Computed values

Formula; Symmetry; System; Method; Result
WNb2TaC4; Pmm2, #25; +3% biaxial strain in the (001) plane; PBEsol; "longest distance from C to its first shell of neighbours 2.293 Å; strain normal to the (001) plane -1.844 %"
PbSi4CGe4; Imm2; +2% biaxial strain in the (001) plane; r2SCAN; "longest distance from C to its first shell of neighbours 2.103 Å; strain normal to the (001) plane -1.755 %"
Ti3CN2; C2/m, #12; -2% biaxial strain in the (001) plane; PBEsol; "longest distance from C to its first shell of neighbours 2.108 Å; strain normal to the (001) plane 1.248 %"
Ge5Si6C5; Cm; at 12 GPa; LDA; "longest distance from C to its first shell of neighbours 2.143 Å; change in volume -10.36 %"
Sn2CSe6; C222, #21; -; PBE; longest distance from C to its first shell of neighbours 2.010 Å
SnSi5C6; Cm, #8; -1% biaxial strain in the (001) plane; PBE; "longest distance from C to its first shell of neighbours 2.128 Å; strain normal to the (001) plane 0.240 %"
GeSiCSn; Pmm2, #25; at 16 GPa; r2SCAN; "longest distance from C to its first shell of neighbours 1.847 Å; change in volume -11.64 %"
CSi7; Amm2, #38; +1.2% biaxial strain in the (100) plane; r2SCAN; "longest distance from C to its first shell of neighbours 2.134 Å; strain normal to the (100) plane -0.592 %"